Calculated properties

PET-OMat-S (machine-learned potential) gives Y<sub>2</sub>Pt<sub>4</sub>In<sub>3</sub> (P-3m1) a ΔE<sub>f</sub> of -0.8 eV per atom.
DFT-r2SCAN predicts that Sn3GePb10 (R3m) has a ΔE<sub>f</sub> of 0.2 eV per atom.
OFR2 gives Au<sub>3</sub>Sn<sub>4</sub> (C2/m) (remark: doubtful: it includes the strain energy of another functional's geometry) a ΔE<sub>f</sub> of -0.1 eV per atom.
TM gives In<sub>6</sub>S<sub>2</sub>Se<sub>2</sub>Te<sub>5</sub> (C2/m) (remark: doubtful: it includes the strain energy of another functional's geometry) a ΔE<sub>f</sub> of -0.4 eV per atom.
AM05 predicts that In<sub>2</sub>Au<sub>4</sub>SbAs (I4/mmm) has a ΔE<sub>f</sub> of 0.1 eV per atom.
DFT-r2SCAN predicts that Ir<sub>3</sub>Cu<sub>7</sub> (Cm) (remark: doubtful: it includes the strain energy of another functional's geometry) has a ΔE<sub>f</sub> of 0.1 eV per atom.
optB88-vdW gives MgBi2Te4 (R-3m) a ΔE<sub>f</sub> of -0.4 eV per atom.
DFT-HSE06 predicts that Ni<sub>4</sub>InSn<sub>2</sub>Sb (Pmm2) has a ΔE<sub>f</sub> of -0.2 eV per atom.
DFT-r2SCAN predicts that KHg2Cl5 (Immm) has a ΔE<sub>f</sub> of -1.0 eV per atom.
AM05 predicts that Ge<sub>2</sub>W (I4/mmm) (remark: doubtful: it includes the strain energy of another functional's geometry) has a ΔE<sub>f</sub> of 0.0 eV per atom.
DFT-PBEsol predicts that InNi<sub>8</sub>CuSn<sub>2</sub> (P3m1) has a ΔE<sub>f</sub> of -0.1 eV per atom.
r²SCAN+D3(BJ) predicts that In<sub>5</sub>AlN<sub>3</sub>As<sub>3</sub> (P3m1) (remark: doubtful: it includes the strain energy of another functional's geometry) has a ΔE<sub>f</sub> of 0.0 eV per atom.